Simulation summary

According to DFT (r2SCAN), Ca5(PO4)3F (space group P63/m) has a P 3p orbital occupancy per atom of 1.0, a phosphorus 3p band centre (filled states only, valence band top at zero) of -4.64 eV, an O 2p orbital occupancy per atom of 5.2, an oxygen 2p band centre (filled states only, valence band top at zero) of -2.32 eV, a F 2p orbital occupancy per atom of 5.8 and a fluorine 2p band centre (filled states only, valence band top at zero) of -2.69 eV.

At the r2SCAN+rVV10 shifted to the HSE06 gap level, C₂₆H₂₄Cl₆Ga₂P₂ (space group P1̄, triclinic) shows a refractive index in the long-wavelength limit of 1.79, an electronic dielectric constant of 3.19, an index of refraction n for 589 nm light of 1.83, a birefringence Δn at long wavelengths of 0.168, a birefringence at 589 nm of 0.189 and an Abbe number of 24.